DFT results

We ran DFT-PBEsol on Mn3Ge (manganese germanide) in Pm-3m and found that its volume is 11.6 A^3/atom.

When the Ru-Cu-Al compound RuCuAl4 in Cmmm is calculated with DFT (LDA), the electronic density of states near the Fermi level (within about 0.2 eV) is 0.316 states/eV per atom.

We ran DFT-PBE on Hf4Zr2NbN7 (hafnium zirconium niobium nitride) in C2/m (+3% uniaxial deformation along [001], cell otherwise fixed) and found that its electronic density of states near the Fermi level (within about 0.4 eV) is 0.341 states/eV per atom, its strain energy E_s is 12.78 meV atom⁻¹ and its uniaxial stress (+ tensile, − compressive) is 11.71 GPa.

When an ultrathin sheet of NbMoS4 (niobium molybdenum sulfide) (isotropic in-plane strain of -1%) is calculated with PET-OMat-S (machine-learned potential), the strain energy E_s is 2.476 meV atom⁻¹ and the mean in-plane 2D stress (positive = tensile) is -1.270 N/m.

When BaCaPI in Pmm2 is calculated with DFT-HSE06, the calculated minimum direct band gap is 1.762 eV.

When PbSiGe2 in P-4m2 is calculated with DFT-PBEsol, the volume is 25.8 A^3/atom.

When Sr3ZnFe2O6 in P4/mmm is calculated with DFT (LDA), the volume is 12.5 A^3/atom.

We ran r2SCAN+rVV10 on 2H-elemental silicon and found that its bulk modulus B is 99 GPa. In the lab, Si (Fd-3m) shows a bulk modulus of 97.83 GPa (single crystal, from elastic constants).